Simulation summary

Within r²SCAN+rVV10, trigonal TaTlKBr6 (space group P-31c, #163) is found to have a mean Bader charge (K) of 0.86 e, a mean Bader charge (Tl) of 0.72 e, a mean Bader charge (Ta) of 2.07 e and a mean Bader charge (Br) of -0.61 e.
orthorhombic NbSm3O4S3 (space group Pna21, #33) was studied in r2SCAN, where its mean Bader charge (Sm) equals 2.11 e, its mean Bader charge (Nb) equals 2.64 e, its mean Bader charge (O) equals -1.28 e and its mean Bader charge (S) equals -1.28 e.
triclinic TeSeF (space group P-1, #2) was studied in r²SCAN+rVV10, where its mean Bader charge (Te) equals 1.08 e, its mean Bader charge (Se) equals -0.33 e and its mean Bader charge (F) equals -0.74 e.
tetragonal NiNb4As (space group P4/mcc, #124) was studied in r2SCAN, where its mean Bader charge (Nb) equals 0.62 e, its mean Bader charge (Ni) equals -1.26 e and its mean Bader charge (As) equals -1.21 e.